Q: What does r2SCAN meta-GGA give for Y4Hf3ZrAs4 (space group C2/m) (remark: without LO-TO splitting)?
A: The highest phonon wavenumber at q = 0 (without LO–TO splitting) is 230 cm-1.